Calculated properties

Q: What does r²SCAN give for Ag2HgPbS2TeSe in P1?
A: The electronic DOS in a window of about ±0.2 eV centered on the Fermi energy is 0.153 states/eV per atom.

Q: What does SCAN give for GaAl2N2P in P3m1 (uniaxial [11-20] strain of -2.25%, laterally clamped)?
A: The electronic DOS in a window of about ±0.2 eV centered on the Fermi energy is 0.071 states/eV per atom.

Task: estimate the PBEsol+SOC result for TiNb in Cmmm.
Answer: electronic DOS in a window of about ±0.2 eV centered on the Fermi energy 1.897 states/eV per atom

Q: What does HSE give for BaCu4Sb2 in Cmmm?
A: The electronic DOS in a window of about ±0.2 eV centered on the Fermi energy is 0.323 states/eV per atom.

Q: What does GGA-PBEsol give for PdAlTe4 in C2/m (-1.6% biaxial strain in the (001) plane)?
A: The electronic DOS in a window of about ±0.2 eV centered on the Fermi energy is 0.452 states/eV per atom, the strain energy is 4.114 meV per atom and the ⟨σ∥⟩ (tension positive) is -1.674 GPa.

Task: estimate the GGA-PBEsol result for Cd4SnTe5 in I4/mmm (in the unit cell of Ca4SnTe5).
Answer: electronic DOS in a window of about ±0.2 eV centered on the Fermi energy 0.367 states/eV per atom

Q: What does HSE give for ZnSnSbBi in R3m?
A: The electronic DOS in a window of about ±0.2 eV centered on the Fermi energy is 0.124 states/eV per atom.

Task: estimate the r²SCAN result for ordered Ti2In0.5Al0.5 in P-6m2.
Answer: electronic DOS in a window of about ±0.2 eV centered on the Fermi energy 1.065 states/eV per atom, ħω_p (directional average) 2.600 eV, unscreened plasma energy in the basal plane 2.410 eV, c-axis Drude plasma frequency 2.944 eV, ρ0λ averaged over transport directions 15.65 10⁻¹⁶ Ω m² and in-plane ρ0 × λ (⊥ c) 18.33 10⁻¹⁶ Ω m²

Task: estimate the HSE result for ReSTe in P-6m2.
Answer: electronic DOS in a window of about ±0.2 eV centered on the Fermi energy 0.715 states/eV per atom

Task: estimate the LDA result for CaCu4P2 in R-3m.
Answer: electronic DOS in a window of about ±0.2 eV centered on the Fermi energy 0.207 states/eV per atom

Q: What does r2SCAN+SOC give for NiTe in R3m (on the lattice of PdTe)?
A: The electronic DOS in a window of about ±0.2 eV centered on the Fermi energy is 0.687 states/eV per atom.

Task: estimate the LDA result for ScGeSe3 in Cmc21.
Answer: electronic DOS in a window of about ±0.2 eV centered on the Fermi energy 0.285 states/eV per atom

Task: estimate the vdW-DF-cx result for ZrZnGa in F-43m.
Answer: electronic DOS in a window of about ±0.2 eV centered on the Fermi energy 0.531 states/eV per atom and average band velocity magnitude at EF 4.841 10⁵ m/s

Task: estimate the GGA-PBEsol result for YTaSb in P4/nmm (in the unit cell of YHfSb).
Answer: electronic DOS in a window of about ±0.2 eV centered on the Fermi energy 0.649 states/eV per atom, ħω_p (directional average) 3.407 eV, unscreened plasma energy in the basal plane 3.745 eV, c-axis Drude plasma frequency 2.606 eV, ρ0λ averaged over transport directions 19.51 10⁻¹⁶ Ω m² and in-plane ρ0 × λ (⊥ c) 16.22 10⁻¹⁶ Ω m²

Task: estimate the r2SCAN-L result for HfIrCoAl in F-43m.
Answer: electronic DOS in a window of about ±0.2 eV centered on the Fermi energy 0.271 states/eV per atom, average band velocity magnitude at EF 4.851 10⁵ m/s, near-EF spin polarization 99.84 % and largest on-site spin moment 1.115 μB

Q: What does TM give for V2SSe2Te in P3m1?
A: The electronic DOS in a window of about ±0.2 eV centered on the Fermi energy is 0.654 states/eV per atom, the near-EF spin polarization is 65.97 % and the largest on-site spin moment is 1.228 μB.